Computed values

We ran r2SCAN+rVV10 shifted to the HSE06 gap on CuInMg2Se4 in Cm and found that its computed offset of the absorption onset above the band gap is 0.03 eV, its optical absorption edge at 10 μm⁻¹ (direct transitions only) is 3.01 eV, its coefficient of direct absorption for 589 nm light is 7.3 per μm and its ideal solar cell efficiency for a 0.5 μm thick absorber with direct absorption only is 30.5 %.

We ran r2SCAN shifted to the HSE06 gap on Ba2O6Rb3Rh in C2/m and found that its computed offset of the absorption onset above the band gap is 0.12 eV, its optical absorption edge at 10 μm⁻¹ (direct transitions only) is 1.66 eV, its coefficient of direct absorption for 589 nm light is 0.00 per μm and its ideal solar cell efficiency for a 0.5 μm thick absorber with direct absorption only is 18.3 %.

We ran r2SCAN shifted to the HSE06 gap with spin–orbit coupling on N4Rb2ThU in P2/m and found that its computed offset of the absorption onset above the band gap is 0.30 eV, its optical absorption edge at 10 μm⁻¹ (direct transitions only) is 2.99 eV, its coefficient of direct absorption for 589 nm light is 0.00 per μm and its ideal solar cell efficiency for a 0.5 μm thick absorber with direct absorption only is 14.2 %.

We ran r2SCAN+rVV10 shifted to the HSE06 gap on C24H24CuN6O8S2 in P-1 and found that its computed offset of the absorption onset above the band gap is 0.18 eV, its optical absorption edge at 10 μm⁻¹ (direct transitions only) is 2.59 eV, its coefficient of direct absorption for 589 nm light is 0.00 per μm and its ideal solar cell efficiency for a 0.5 μm thick absorber with direct absorption only is 10.2 %.

When Cs2Sc2USe6 in C2/m is calculated with r2SCAN+rVV10 shifted to the HSE06 gap, the computed offset of the absorption onset above the band gap is 0.02 eV, the optical absorption edge at 10 μm⁻¹ (direct transitions only) is 3.68 eV, the coefficient of direct absorption for 589 nm light is 0.00 per μm and the ideal solar cell efficiency for a 0.5 μm thick absorber with direct absorption only is 7.2 %.

When P4Si2Sr3 in C2/c is calculated with r2SCAN+rVV10 shifted to the HSE06 gap, the computed offset of the absorption onset above the band gap is 0.44 eV, the optical absorption edge at 10 μm⁻¹ (direct transitions only) is 2.47 eV, the coefficient of direct absorption for 589 nm light is 4.0 per μm and the ideal solar cell efficiency for a 0.5 μm thick absorber with direct absorption only is 17.0 %.

We ran r2SCAN shifted to the HSE06 gap with spin–orbit coupling on BaBi2S4 in Cmcm and found that its computed offset of the absorption onset above the band gap is 0.16 eV, its optical absorption edge at 10 μm⁻¹ (direct transitions only) is 1.86 eV, its coefficient of direct absorption for 589 nm light is 20 per μm and its ideal solar cell efficiency for a 0.5 μm thick absorber with direct absorption only is 22.7 %.

When Ir2O6Sr in P-31m is calculated with r2SCAN shifted to the HSE06 gap, the computed offset of the absorption onset above the band gap is 0.02 eV, the optical absorption edge at 10 μm⁻¹ (direct transitions only) is 1.37 eV, the coefficient of direct absorption for 589 nm light is 48 per μm and the ideal solar cell efficiency for a 0.5 μm thick absorber with direct absorption only is 32.8 %.